DFT results

| crystal | symmetry | system | functional | remark | surface energy [J/m²] |
|---|---|---|---|---|---|
| (110) AlNiPdTi surface | F-43m, cubic | 8.5-Å-thick slab | HSE06 | doubtful: it includes the strain energy of another functional's geometry | 1.7 |
| (101) YGeS surface | P4/nmm, tetragonal | 10.3-Å-thick slab | HSE06 | doubtful: it includes the strain energy of another functional's geometry | 0.8 |
| (10-10) Pt2Nb3Ta3 surface | R32, rhombohedral | 6.3-Å-thick slab | HSE06 | doubtful: it includes the strain energy of another functional's geometry | 2.8 |
| (010) Al3Cu7Ag2 surface | Imm2, orthorhombic | 11.1-Å-thick slab | r2SCAN | - | 1.8 |
| (100) In3YMg2 surface | Cmmm, orthorhombic | 6.8-Å-thick slab | HSE06 | doubtful: it includes the strain energy of another functional's geometry | 0.9 |
| (100) Al2Y4O surface | I4/mmm, tetragonal | 4.5-Å-thick slab | PBEsol | - | 1.1 |
| (110) FeRuTaSc surface | F-43m, cubic | 8.7-Å-thick slab | r2SCAN-L | doubtful: it includes the strain energy of another functional's geometry | 2.3 |
| perovskite YGaO3 | Pnma | (100) surface, 11.1 Å film | PBEsol | - | 1.3 |
| (100) Ga2Sc2La surface | I4/mmm, tetragonal | 8.8-Å-thick slab | PET-OMAD-S (machine-learned potential) | - | 1.0 |
| (111) Te surface | Pm-3m, cubic | 10.9-Å-thick slab | r2SCAN+D3(BJ)+SOC | doubtful: the cells may differ in a second way, such as a distortion that only some of them made, so their differences needn't come from the stated change | 0.4 |
| (100) Zn2Hg3Te5 surface | C2, monoclinic | 15.0-Å-thick slab | vdW-DF3-opt2 | doubtful: it includes the strain energy of another functional's geometry | 0.5 |
| (11-20) AlRhCa2 surface | R3m, rhombohedral | 6.3-Å-thick slab | r2SCAN | - | 0.9 |
| RbKCd2As2 | P-3m1 | (11-20) surface, 6.8 Å film | HISS | doubtful: it includes the strain energy of another functional's geometry | 0.5 |
| (010) Cu2BaTe2 surface | Pnma, orthorhombic | 8.8-Å-thick slab | BEEF-vdW | doubtful: it includes the strain energy of another functional's geometry | 0.4 |
| NiCu4Al2 | Cm | (010) surface, 8.9 Å film | SevenNet-0 (machine-learned potential) | - | 1.5 |
| (110) SrGeN2 surface | I-42d, tetragonal | 4.0-Å-thick slab | vdW-DF-cx | doubtful: it includes the strain energy of another functional's geometry | 1.3 |
| (010) GaIn3NAs3 surface | Cm, monoclinic | 8.1-Å-thick slab | HSE06 | doubtful: it includes the strain energy of another functional's geometry | 0.4 |
| (010) Ag2ThBa2Se5 surface | C2/m, monoclinic | 4.3-Å-thick slab | PET-OMat-S (machine-learned potential) | - | 0.4 |
| (100) Ag5Pt6 surface | C2/m, monoclinic | 22.1-Å-thick slab | vdW-DF-C09 | doubtful: it includes the strain energy of another functional's geometry | 2.3 |
| (110) PdYGe2 surface | P21/m, monoclinic | 8.6-Å-thick slab | MACE-MPA-0 (machine-learned potential) | - | 0.8 |
| (110) CuAg7 surface | P4/mmm, tetragonal | 8.1-Å-thick slab | PBEsol | - | 1.2 |
| (001) RuLiO3 surface | Pnma, orthorhombic | 10.0-Å-thick slab | PBEsol | - | 1.1 |
| Cs2PbCl6 | P-3m1 | (10-10) surface, 12.6 Å film | HSE06 | - | 0.1 |
| (010) Zn2Au2Ti surface | Cmcm, orthorhombic | 8.6-Å-thick slab | HSE06 | doubtful: it includes the strain energy of another functional's geometry | 1.1 |
| (110) ZnRu2Y3 surface | P4/mmm, tetragonal | 4.8-Å-thick slab | LDA | doubtful: it includes the strain energy of another functional's geometry | 1.5 |
| (100) BiNi surface | Cmcm, orthorhombic | 9.2-Å-thick slab | r2SCAN+rVV10 | - | 1.0 |
| NiAlGe | F-43m | (110) surface, 3.9 Å film | SG4 | doubtful: it includes the strain energy of another functional's geometry | 1.5 |
| LaYBC2 | I4mm | (100) surface, 9.4 Å film | r2SCAN+SOC | doubtful: the cell's symmetry or starting geometry may have kept it from a lower structure | 1.5 |
| (0001) Cu3Mg3Ca surface | P63/m, hexagonal | 10.6-Å-thick slab | r2SCAN+D3(BJ)-ATM | - | 1.1 |
| (110) Al5NiPt2Ru2 surface | P4/mmm, tetragonal | 4.3-Å-thick slab | MACE-MPA-0 (machine-learned potential) | - | 1.7 |
| Cs2FeF6 | P-3m1 | (11-20) surface, 6.1 Å film | PET-OMat-S (machine-learned potential) | - | 0.2 |
| (010) laurionite-type HPbOI surface | - | 4.2-Å-thick slab | r2SCAN | - | 0.2 |